{"compound": "HgSiNBi", "space_group": "P3m1", "method": "MACE-MPA-0 (machine-learned potential)", "E_f [eV per atom]": 0.4}
{"compound": "Zn2VGe2", "space_group": "Imm2", "method": "WC", "remark": "doubtful: it includes the strain energy of another functional's geometry", "E_f [eV per atom]": 0.1}
{"compound": "palladium monosilicide", "space_group": "F-43m", "method": "DFT-PBE", "remark": "doubtful: it includes the strain energy of another functional's geometry", "E_f [eV per atom]": 0.0, "measured": "PdSi (Pnma): formation enthalpy -57.7 kJ/mol (298 K)"}
{"compound": "AlBiO4", "space_group": "P3_121", "method": "DFT-PBE", "E_f [eV per atom]": -1.5}
{"compound": "Mg2SiGeO6", "space_group": "R3", "method": "DFT-PBE", "E_f [eV per atom]": -2.4}
{"compound": "trigermanium tetranitride", "space_group": "I-43d", "method": "TPSS", "remark": "doubtful: it includes the strain energy of another functional's geometry", "E_f [eV per atom]": 0.1, "measured": "Ge3N4 (phase not stated): formation enthalpy -65.3 kJ/mol (298 K)"}
{"compound": "W2MoC2Si", "space_group": "Amm2", "method": "DFT-PBE", "E_f [eV per atom]": 0.0}
{"compound": "Mn3Ni3BiP2", "space_group": "P-6", "method": "SevenNet-l3i5 (machine-learned potential)", "E_f [eV per atom]": -0.3}
{"compound": "PbAu2Se4", "space_group": "I41/a", "method": "revTPSS", "remark": "doubtful: it includes the strain energy of another functional's geometry", "E_f [eV per atom]": -0.1}
{"compound": "Sc2Cr5B2C2", "space_group": "Pbam", "method": "DFT-PBE", "E_f [eV per atom]": -0.2}
{"compound": "Gd2PrTa2C6", "space_group": "I4/mmm", "method": "PBE+U", "E_f [eV per atom]": 0.2}
{"compound": "Hf6AlSiC4", "space_group": "P-6m2", "method": "optB88-vdW", "E_f [eV per atom]": -1.0}
{"compound": "Hf2TiN3", "space_group": "C2/c", "method": "DFT-r2SCAN", "remark": "doubtful: it includes the strain energy of another functional's geometry", "E_f [eV per atom]": -2.0}
{"compound": "CuPb2Sn2", "space_group": "Ccc2", "method": "LAK", "remark": "doubtful: it includes the strain energy of another functional's geometry", "E_f [eV per atom]": 0.2}
{"compound": "VNbN", "space_group": "P3m1", "method": "DFT-PBE", "E_f [eV per atom]": -0.8}
{"compound": "ordered CdIn1.5Al0.5O4", "space_group": "R-3m", "method": "MACE-MPA-0 (machine-learned potential)", "E_f [eV per atom]": -1.8}
{"compound": "EuCaMn4P4", "space_group": "P2/m", "method": "MACE-MPA-0 (machine-learned potential)", "E_f [eV per atom]": -0.7}
{"compound": "VTiN2", "space_group": "P-3m1", "method": "MACE-MPA-0 (machine-learned potential)", "E_f [eV per atom]": -1.3}
{"compound": "mercury(II) sulfide", "space_group": "Cmcm", "method": "DFT-PBEsol", "remark": "doubtful: it includes the strain energy of another functional's geometry", "E_f [eV per atom]": 0.0, "measured": "HgS (cinnabar (red), P3121): formation enthalpy -13.9 kcal/mol"}
{"compound": "SnGeSi12", "space_group": "R3m", "method": "AM05", "E_f [eV per atom]": 0.1}
{"compound": "ScPb2TaO6", "space_group": "Imm2", "system": "Pmm2 order with 100% unlike pairs", "method": "DFT-r2SCAN", "remark": "doubtful: it includes the strain energy of another functional's geometry", "E_f [eV per atom]": -2.7}
{"compound": "Sc2PbZrO6", "space_group": "Pmn2_1", "method": "RPBE", "remark": "doubtful: it includes the strain energy of another functional's geometry", "E_f [eV per atom]": -2.8}
{"compound": "TaPtTe4", "space_group": "P2/m", "method": "PBE+D3(BJ)", "E_f [eV per atom]": -0.2}
{"compound": "TaSnTe4", "system": "sheet", "method": "PET-OMat-S (machine-learned potential)", "E_f [eV per atom]": -0.2}
{"compound": "Mg2ZnS3", "space_group": "P3m1", "method": "DFT-PBE", "E_f [eV per atom]": -1.2}
{"compound": "PtNiSi", "space_group": "I-4m2", "method": "rSCAN", "remark": "doubtful: it includes the strain energy of another functional's geometry", "E_f [eV per atom]": -0.6}
{"compound": "LaSc2AlO6", "space_group": "Pmn2_1", "method": "MACE-MPA-0 (machine-learned potential)", "E_f [eV per atom]": -3.4}
{"compound": "InCrO3", "space_group": "R3c", "method": "WC", "remark": "doubtful: it includes the strain energy of another functional's geometry", "E_f [eV per atom]": -1.8}
{"compound": "Ba3AsSb", "space_group": "Pm-3m", "method": "DFT-PBEsol", "E_f [eV per atom]": -0.8}
{"compound": "YCoAgB2", "space_group": "I-4m2", "method": "PET-OMat-S (machine-learned potential)", "E_f [eV per atom]": -0.1}
{"compound": "Ga4Al3N4Sb3", "space_group": "Cm", "method": "PBE+D4", "E_f [eV per atom]": -0.3}
{"compound": "MoReS4", "space_group": "Cm", "method": "r2SCAN+D3(BJ)", "E_f [eV per atom]": -0.7}